AlIr(11-20) slab in R-3m, film 4.2 angstroms in thickness by DFT (PBE) (remark: doubtful) => electronic DOS in a window of about ±0.2 eV centered on the Fermi energy 1.102 states/eV per atom
Ti2NbN3 in I4/mmm by DFT (PBE) => electronic DOS in a window of about ±0.2 eV centered on the Fermi energy 0.424 states/eV per atom
ordered Hf0.5Ti0.5N(0 1 0) slab in Pmmn, film 6.6 angstroms in thickness by DFT (PBEsol) => electronic DOS in a window of about ±0.2 eV centered on the Fermi energy 0.337 states/eV per atom
α-Ta2C in P-3m1, (11-20) surface, 6.2 Å film by DFT (PBE) => electronic DOS in a window of about ±0.2 eV centered on the Fermi energy 0.950 states/eV per atom
Sn in Cmce, (001) surface, 12.9 Å film by r2SCAN meta-GGA (remark: doubtful) => electronic DOS in a window of about ±0.2 eV centered on the Fermi energy 0.575 states/eV per atom
InLiO in P4/mmm, (110) surface, 8.6 Å film by DFT (PBE) => electronic DOS in a window of about ±0.2 eV centered on the Fermi energy 0.166 states/eV per atom
GeHfV(0 0 1) slab in I4/mmm, film 7.2 angstroms in thickness by DFT-LDA => electronic DOS in a window of about ±0.2 eV centered on the Fermi energy 0.750 states/eV per atom
TiHf2NbC4 in C2/m, (010) surface, 4.8 Å film by r2SCAN meta-GGA => electronic DOS in a window of about ±0.2 eV centered on the Fermi energy 0.438 states/eV per atom